Compound & System & Method & Remark & Result \\
\hline
H-terminated Ge(100)-(2×1) (one H per dimer atom) & O atom (in Cl2MoO2; bonded to Mo) of reacted MoO2Cl2 (inserted into a surface Ge-Ge bond), adsorbate coverage of 0.78 per nm² & r2SCAN+rVV10 & other products may be lower & O–Mo bond length 1.67 angstrom; perpendicular height above the outermost heavy atom of the adsorbate-free substrate 3.2 angstrom \\
surface-hydroxylated m-HfO$_{2}$(001) (7.6 OH_br/nm²) & O atom (bonded to Mo; accepting an H bond from O) of intact adsorbed MoO2Cl2, adsorbate coverage of 0.95 per nm² & r2SCAN+rVV10 & - & O–Mo bond length 1.68 angstrom; H-to-acceptor distance in the hydrogen bond received from oxygen 2.05 angstrom; perpendicular height above the outermost heavy atom of the adsorbate-free substrate 2.4 angstrom \\
C-type (bixbyite) Y$_{2}$O$_{3}$(111) without adsorbates & O atom (bonded to Mo) of intact adsorbed MoO2Cl2, adsorbate coverage of 0.52 per nm² & r2SCAN+rVV10 & partly dissociated, with a bond stretched by over 18%; at best metastable, as a reacted form is lower & O–Mo bond length 1.67 angstrom; perpendicular height above the outermost heavy atom of the adsorbate-free substrate 3.0 angstrom \\